First-principles data

Within DFT-LDA, tetragonal IrCo$_2$Al(110) (P4/mmm, #123) (9.2 Å film) is found to have a calculated E$_{gap}$ of 0.00 eV.
The (10-10) surface of Hf2Mn3Ge (P63/mmc) (4.3 Å film) was studied in GGA-PBEsol, where its calculated E$_{gap}$ equals 0.00 eV.
The (11-20) surface of Rb2O (R-3m) (4.2 Å film) was studied in AM05 (remark: doubtful: the cells may differ in a second way, such as a distortion that only some of them made, so their differences needn't come from the stated change), where its calculated E$_{gap}$ equals 1.44 eV.
Within GGA-PBEsol, cubic Rb$_2$MnI$_6$ (Fm-3m, #225) is found to have a calculated E$_{gap}$ of 0.00 eV.
monoclinic CaMg$_5$Se$_6$(010) (C2/m, #12) (17.6 Å film) was studied in HISS+SOC, where its calculated E$_{gap}$ equals 2.26 eV.
Within HSE06 hybrid DFT, tetragonal Ta$_4$RhCo(101) (P4/mcc, #124) (7.8 Å film) is found to have a calculated E$_{gap}$ of 0.00 eV.
monoclinic Ti$_2$Ta$_3$Si$_4$ (P2$_1$/c, #14) was studied in GGA-PBEsol, where its calculated E$_{gap}$ equals 0.00 eV.
Within r2SCAN meta-GGA, rhombohedral CsRhSe$_2$ (R3m, #160) is found to have a calculated E$_{gap}$ of 1.13 eV.
Within HISS, a (101) film of SrRuGa (about 8 Å thick (on the ordered crystal's own axes)) is found to have a calculated E$_{gap}$ of 0.00 eV.
A (110) film of FeP4 (about 9 Å thick) was studied in HSE06 hybrid DFT, where its calculated E$_{gap}$ equals 1.63 eV.
monoclinic Rb$_5$Cl$_4$I(110) (C2/m, #12) (13.4 Å film) was studied in HSE12, where its calculated E$_{gap}$ equals 5.13 eV.
Within vdW-DF2, tetragonal Ta$_5$Mo$_4$Ni (P4/mmm, #123) is found to have a calculated E$_{gap}$ of 0.00 eV.
Within HSE06 hybrid DFT, a (10-10)-oriented film of Sr$_6$Pt$_2$Pd (about 13 Å thick (on the ordered crystal's own axes)) is found to have a calculated E$_{gap}$ of 0.00 eV.
cubic BaSrAgSb (F-43m, #216) was studied in revPBE0, where its calculated E$_{gap}$ equals 1.08 eV.
Within HSE06 hybrid DFT, the (10-11) surface of Pd2AgSn4 (R-3m) (11.2 Å film) is found to have a calculated E$_{gap}$ of 0.00 eV.
monoclinic InGa$_5$S$_8$ (P2/m, #10) was studied in BEEF-vdW, where its calculated E$_{gap}$ equals 0.00 eV.
CdGa2SiAs4 (I-42m) was studied in evGW0@r2SCAN, where its calculated E$_{gap}$ equals 1.37 eV.
Within GGA-PBEsol, tetragonal Y$_4$InSeS$_2$ (I-4m2, #119) is found to have a calculated E$_{gap}$ of 0.00 eV.
Within HSE06+D3, an atomically thin sheet of triclinic MgBi$_2$F$_{12}$ (P-1, #2) (1 layer) is found to have a calculated E$_{gap}$ of 4.98 eV.
Within GGA-PBEsol, monoclinic Y$_3$Zn$_2$Ga (C2/m, #12) is found to have a calculated E$_{gap}$ of 0.00 eV.
Within HSE12s, monoclinic Zr$_3$Ni$_2$Si$_4$(010) (C2/m, #12) (7.8 Å film) is found to have a calculated E$_{gap}$ of 0.00 eV.
double perovskite LiLa$_2$NbO$_6$ was studied in HSE06 hybrid DFT, where its calculated E$_{gap}$ equals 5.16 eV.
Sc2Zr3Ti3P4 (Pmm2) was studied in HSE06 hybrid DFT, where its calculated E$_{gap}$ equals 0.00 eV.
Within GGA-PBEsol, tetragonal CoPd$_3$ (I4/mmm, #139) is found to have a calculated E$_{gap}$ of 0.00 eV.
Within HSE06 hybrid DFT, La2LuNbO7 (Ama2) is found to have a calculated E$_{gap}$ of 4.59 eV.
Within r2SCAN+SOC, tetragonal Zr$_2$Rh$_2$Au(100) (P4/mbm, #127) (11.0 Å film) is found to have a calculated E$_{gap}$ of 0.00 eV.
trigonal PdNiIn$_3$(10-10) (P-3m1, #164) (7.7 Å film) was studied in HSEsol, where its calculated E$_{gap}$ equals 0.00 eV.
orthorhombic ZrTi$_2$Ni$_4$Ge$_4$ (Imm2, #44) was studied in r2SCAN meta-GGA, where its calculated E$_{gap}$ equals 0.00 eV.
Within HSE06 hybrid DFT, tetragonal TaRu$_2$(001) (I4$_1$/amd, #141) (6.0 Å film) is found to have a calculated E$_{gap}$ of 0.00 eV.
Within HSE06 hybrid DFT, trigonal BaMnWO$_6$ (P312, #149) is found to have a calculated E$_{gap}$ of 3.73 eV.
Within GGA-PBEsol, monoclinic BaPdIn(001) (C2/m, #12) (22.8 Å film) is found to have a calculated E$_{gap}$ of 0.00 eV.
rhombohedral BeHg$_3$TeS$_3$ (R3m, #160) was studied in HSE06 hybrid DFT, where its calculated E$_{gap}$ equals 1.28 eV.